{"formula": "H interstitial near the interface of a-SiO2 and the (010) face of β-phase Ga2O3", "case": "d = 1.6 Å from interface 2 into a-SiO2, bonding: 1 O (q = +1), 1 Ga (q = -1)", "xc": "HSE06", "remark": "one site in one model; the H stays a proton, with its electrons on the stack's own atoms; its depth differs with its charge; this method missed its lab check", "effective U for charge state 0 [eV]": -1.25}
{"formula": "amorphous In-Ga-Zn oxide (In:Ga:Zn = 3:1:2)", "case": "In atom (with a share of the trapped electrons; neighbours O at 2.28, 2.30, 2.30 and 2.45 Å; nearest metal Zn at 3.21 Å; 1.8 Å from the defect) at an O vacancy with one H 2.1 Å away (charge -1; as H on metal; the missing O was bonded to 3 In; the metals nearest to the vacant site are In at 1.8 Å, In at 2.1 Å, In at 2.5 Å, In at 3.7 Å and In at 3.7 Å)", "xc": "HSE06 ΔSCF on r2SCAN geometries", "remark": "not checked against measurements; a learned potential made the glass; the structure isn't a minimum in HSE06; it may ionize in a larger cell; metals trap two of the electrons, and in HSE06 such forms are almost never as stable as charge +1; without the cell's charged background, about 0.2 eV higher per unit of positive charge", "indium 3d core-level binding energy minus its mean value in the film without defects [eV]": -0.92}
{"formula": "RuSi", "sg": "Pm-3m", "case": "vanadium interstitial defect", "xc": "RPBE on r2SCAN geometries", "remark": "not checked against measurements; the lone guest isn't fully relaxed; it pushes an atom of Si off its site", "heat of solution of V from bulk vanadium [eV]": 6.16}
{"formula": "AlN", "case": "silver incorporated on the aluminum sublattice, charge -1, spin 1/2, about C3v symmetry, nucleus: N with 3 Al at 1.86 to 1.87 Å and 1 Ag at 2.14 Å, with the most spin", "xc": "r2SCAN on HSE06 geometries", "remark": "in a test radical the isotropic part was over 25% off the all-electron value", "¹⁴N Fermi contact hyperfine constant [MHz]": 29.1, "axial part b of the ¹⁴N hyperfine interaction (A∥ = a_iso + 2b) [MHz]": 17.7}
{"formula": "bare monoclinic HfO2(-111)", "case": "surface Hf atom (bonded to 6 O, and to O of the adsorbate; 1.3 Å below the adsorbate-free surface's top heavy atom) beside reacted SiMe3(OH) (split into C3H9OSi (on Hf) and H (on O)), coverage 0.76 per nm²", "xc": "r2SCAN ΔSCF on r2SCAN+rVV10 geometries", "remark": "its lab check passed, but had no case like this; its calibration, in a metal, may not carry over; other products may be lower; less sure for a transition metal in a compound", "Hf 4f7/2 BE (vs. E_vac of the adsorbate-free surface, one-point calibration to experiment) [eV]": 21.31}
{"formula": "reaction Ru(dmbd)(CO)3* → Ru(dmbd)(CO)2* + CO* on Al-terminated RuAl(100) precovered with 22.3 Ru per nm²", "case": "1.61 nm² cell, dmbd: 2,3-dimethylbutadiene", "xc": "harmonic transition-state theory on RPBE//rev-vdW-DF2", "remark": "the search may have missed a lower arrangement of the layer; may be too fast, as any rise to the separated fragments isn't counted", "log10 of the reaction probability per gas-surface collision at 300 °C": 0.0}
{"formula": "A-La2O3", "case": "complex formed by a vacancy on the oxygen sublattice and a vacancy on the oxygen sublattice, charge +1, spin 1/2, on the O site with 6 La at a mean 2.73 Å and the O site with 4 La at a mean 2.39 Å, about Cs symmetry, nucleus: La with 6 O at 2.33 to 2.74 Å, 6.94 Å from the atom with the most spin", "xc": "HSE06", "N↑ − N↓ in the atom's Voronoi cell [electrons]": 0.084, "s contribution to the site's PAW-sphere spin magnetisation [electrons]": 0.002, "p-orbital spin population in the atom's PAW sphere [electrons]": 0.006, "d contribution to the site's PAW-sphere spin magnetisation [electrons]": 0.015, "f-orbital spin population in the atom's PAW sphere [electrons]": 0.003}
{"formula": "Ta", "sg": "Im-3m", "case": "beryllium interstitial defect", "xc": "r²SCAN", "QTAIM atomic charge q(Be) [e]": 0.15, "magnetic moment on the Be atom [μ_B]": 0, "trace of the relaxation volume tensor [Å^3]": 12.3, "d_min(Be-Ta) [Å]": 2.16}
{"formula": "formation of Mo5Si3(s) + 30 CO(g) + 3 H2(g) + 3 CH4(g) from 5 Mo(CO)6(g) + 3 SiH3CH3(g)", "xc": "r2SCAN+rVV10//rev-vdW-DF2", "remark": "this method missed its lab check, putting depositions too far uphill", "ZPE-uncorrected reaction energy (electronic energies only) [eV]": 21.69, "Gibbs free energy of reaction at 200 °C and 1 bar partial pressure of each gas [eV]": 1.65, "Gibbs free energy of reaction at 300 °C and 1 bar partial pressure of each gas [eV]": -2.18, "Gibbs free energy of reaction at 400 °C and 1 bar partial pressure of each gas [eV]": -5.97}
{"formula": "Janus monolayer PbSnSe2 of SnS type with Sn–Se in the top sublayer and Pb–Se in the bottom sublayer", "case": "coherent reversal path at constant lattice", "xc": "r2SCAN+rVV10", "remark": "not checked against measurements", "activation barrier for polarization switching [meV per 4-atom cell]": 13.50}
{"formula": "an O vacancy near the interface of GeO2 on Ge(110)", "case": "5.2 Å into the amorphous GeO2 from interface 1, at a site bonded to 2 Ge", "xc": "HSE06", "remark": "one site in one model; shallow levels aren't counted", "equilibrium charge state for any Fermi level position in the Ge gap [e]": 0.00}
{"formula": "adlayer of vtms on Al/Cu-terminated η2-CuAl(001) (axes b < c < a)", "case": "1.23 nm² cell, vtms: vinyltrimethylsilane, SiC5H12", "xc": "optB88-vdW//rev-vdW-DF2", "remark": "not checked against measurements; the surface itself rearranges; a forced packing, past saturation", "ΔE_ads per adsorbate (mean, 4.1 nm^-2, negative = exothermic) [eV]": -0.33}